| Formula | Space group | System | Theory | Result |
|---|---|---|---|---|
| MgIn2SnAs4 | I-42m | - | r2SCAN+rVV10 | LTC in the direction of easiest heat flow at room temperature from the phonon Boltzmann equation at the r2SCAN level 12.66 W/m-K; increase in lattice thermal conductivity on isotopic purification at room temperature (dispersion-corrected r2SCAN) 0.8 % |
| GaRh3O6 | Pc | temperature: 300 | DFT (r2SCAN) | LTC in the direction of easiest heat flow at room temperature from the phonon Boltzmann equation at the r2SCAN level 29.40 W/m-K; directionally averaged lattice thermal conductivity κl at room temperature for a monoisotopic composition (Peierls–Boltzmann equation, r2SCAN) 27.23 W/m-K; proportion of heat-carrying phonon scattering due to four-phonon interactions in an r2SCAN BTE calculation at room temperature 3.0 %; phonon mean free path at 50% cumulative lattice thermal conductivity at room temperature (BTE, r2SCAN) 161.3 nm; BTE-calculated LTC along the a axis at room temperature using r2SCAN 24.77 W/m-K; lattice thermal conductivity along the b axis at room temperature (BTE, r2SCAN) 29.40 W/m-K |